Computed values

Compound & Space group & System & Functional & Remark & Result \\
\hline
Ge$_2$SiC & P$\bar{4}$m2 & (100)-plane biaxial strain: +2% & PBEsol & - & DOS within ~0.2 eV of E$_F$ 0.108 states/eV per atom; strain energy per atom 9.222 meV per atom; average of the two in-plane principal stresses (tension taken as positive) 4.433 GPa \\
LaS & Fm-3m & on the lattice of LaSe & r2SCAN & - & DOS within ~0.2 eV of E$_F$ 0.631 states/eV per atom; mean Fermi velocity ⟨v$_F$⟩ 6.537 10⁵ m/s \\
CdZrNi2In & Cmmm & +0.5% uniaxial strain along [001] & PBEsol & - & DOS within ~0.2 eV of E$_F$ 0.607 states/eV per atom \\
W3Se4 & - & sheet & PBEsol & - & DOS within ~0.2 eV of E$_F$ 0.431 states/eV per atom \\
ordered TaAs$_{0.5}$P$_{0.5}$ & P$\bar{6}$m2 & +3% [11$\bar{2}$0] uniaxial strain & LDA (VWN) & - & DOS within ~0.2 eV of E$_F$ 0.161 states/eV per atom \\
L12 HfAl$_3$ & - & - & LDA & - & DOS within ~0.2 eV of E$_F$ 0.447 states/eV per atom \\
BaZrAg$_2$Sb$_4$ & P4mm & - & PBEsol & - & DOS within ~0.2 eV of E$_F$ 0.398 states/eV per atom \\
ε-ZrH2 & I4/mmm & - & PBEsol & - & DOS within ~0.2 eV of E$_F$ 0.214 states/eV per atom; mean Fermi velocity ⟨v$_F$⟩ 4.344 10⁵ m/s \\
PtSiCSn & P3m1 & +1.5% biaxial strain in the (0001) plane & optB88-vdW & - & DOS within ~0.2 eV of E$_F$ 0.423 states/eV per atom; strain energy per atom 3.864 meV per atom; average of the two in-plane principal stresses (tension taken as positive) 1.801 GPa \\
NiSe & R3m & - & rev-vdW-DF2 & - & DOS within ~0.2 eV of E$_F$ 0.550 states/eV per atom; relative energy vs. the P4/nmm polymorph -85.95 meV per atom \\
Fe$_2$CuPt$_3$Ni$_2$ & Pmmm & - & PBEsol & not the ground state & DOS within ~0.2 eV of E$_F$ 0.866 states/eV per atom; spin polarisation in the vicinity of the Fermi level -55.18 %; maximum local spin moment 2.995 μ_B \\
1T-PtSSe & - & - & PBE+D3(BJ) & doubtful & DOS within ~0.2 eV of E$_F$ 0.149 states/eV per atom \\